BSiTa4 (P4/mcc, tetragonal), (210) slab
functional: r2SCAN
γ_surf: 3.3 J/m^2

sigma-Ta2Al (P42/mnm), (211) surface
functional: r2SCAN
γ_surf: 2.7 J/m^2

Cu2Ni5Ta (I4/mmm, tetragonal), (112) slab, without spin polarization
functional: r2SCAN
γ_surf: 2.5 J/m^2

Mn6Si6Tm (P6/mmm, hexagonal), (10-10) slab
functional: r2SCAN
γ_surf: 1.8 J/m^2

In3Sb3Zr10 (P-62m, hexagonal), (11-22) slab
functional: r2SCAN
γ_surf: 1.5 J/m^2

γ-diindium triselenide, (11-20) slab
functional: r2SCAN+rVV10
γ_surf: 0.5 J/m^2

RbBi4Se7 (C2/m), (51-2) surface
functional: r2SCAN+rVV10
γ_surf: 0.3 J/m^2

CaCu2O2 (P41212, tetragonal), (100) slab
functional: r2SCAN
γ_surf: 0.8 J/m^2

Ni3P3Ti2 (Pnma, orthorhombic), (102) slab, without spin polarization
functional: r2SCAN
γ_surf: 1.6 J/m^2

As2GeS6 (R3, rhombohedral), (10-14) slab
functional: r2SCAN+rVV10
γ_surf: 0.2 J/m^2

Ag2Ga2Se3S (C2), (110) surface
functional: r2SCAN
γ_surf: 0.4 J/m^2

Li3PrS3 (R-3, rhombohedral), (10-11) slab
functional: r2SCAN
γ_surf: 0.5 J/m^2

Al2Ge2Y (P-3m1, trigonal), (10-11) slab
functional: r2SCAN
γ_surf: 0.8 J/m^2

Ga3GeNi4 (R3, rhombohedral), (01-12) slab, without spin polarization
functional: r2SCAN
γ_surf: 1.5 J/m^2

LaOSn (P4/nmm, tetragonal), (100) slab
functional: r2SCAN+rVV10
γ_surf: 0.9 J/m^2

AlFe6Ge (P4/mmm, tetragonal), (001) slab
functional: r2SCAN
γ_surf: 2.1 J/m^2

Ge2NiSr (Cmcm, orthorhombic), (100) slab, without spin polarization
functional: r2SCAN
γ_surf: 1.0 J/m^2

Hf3SiC (Cmcm), (011) surface
functional: r2SCAN
γ_surf: 2.2 J/m^2

omega-Al7Cu2Rh, (113) slab
functional: r2SCAN
γ_surf: 1.4 J/m^2

IrO4Ta (I41md, tetragonal), (101) slab
functional: r2SCAN
remark: may be polar
γ_surf: 1.8 J/m^2

CaZn5 (P6/mmm, hexagonal), (20-21) slab
functional: r2SCAN
γ_surf: 1.0 J/m^2

neodymium diantimonide (Cmce, orthorhombic), (100) slab
functional: r2SCAN+rVV10
γ_surf: 0.9 J/m^2

Mn5Si3-type Si3Zr5, (10-10) slab
functional: r2SCAN
γ_surf: 2.2 J/m^2

RbMg4Bi3 (P4/mmm), (001) surface
functional: r2SCAN+rVV10
γ_surf: 0.3 J/m^2